Calculated properties

With PW91, we obtain for rutile GeO2 [P42/mnm] (remark: doubtful: it includes the strain energy of another functional's geometry) a formation energy of -1.6 eV/atom. Measurements on GeO2 (P42/mnm) find a formation enthalpy of -580 kJ/mol (α, tetragonal).